Computed values

Q: What does r2SCAN+rVV10 give for the band of the Si-Cl stretch of Cl bonded to Si (mixed with the antisymmetric Si-C stretch of C bonded to four Si; skeletal bend at C bonded to four Si; the higher in wavenumber of 2 such; one mode per cell) at the reacting site after the step SiH2Cl2(g) → SiH2Cl* + Cl* (at the two atoms of one dimer (bare Si and bare C)) on otherwise hydrogen-saturated 2×1 silicon (001) surface (2.4 nm² supercell) (remark: not checked against measurements; this method's intensities are noisy on Si and Ge, and weak ones by twofold or more; the product may have lower forms)?
A: The infrared intensity per cell for polarization perpendicular to the surface is 36 km/mol.

Q: What does DFT-PBEsol give for the band of the O-H stretch of weakly hydrogen-bonded OH bonded to Si (one mode per cell) at the reacting site after the step O-HfCl3* + N2H4 → O-HfCl2(NHNH2)* + HCl (earlier: HfCl4 binds at O-H and loses Cl as HCl) on α-cristobalite SiO2(101) surface with 4.9 single silanol groups per nm² (1.6 nm² supercell) (remark: not checked against measurements; the product may have lower forms)?
A: The infrared intensity per cell for polarization perpendicular to the surface is 130 km/mol.